Computed values

| Crystal | Functional | Remark | Result |
|---|---|---|---|
| film of MgBr<sub>2</sub> (0001) [P-3m1] on BAs (110) [F-43m] | r²SCAN+rVV10 | - | work of separation 0.208 J/m²; shortest distance across 3.69 Å; interface dipole -0.125 eV |
| film of Pt (100) [Fm-3m] on SrS (100) [Fm-3m] | r²SCAN+rVV10 | this method failed a lab check: work of separation | work of separation 1.73 J/m² |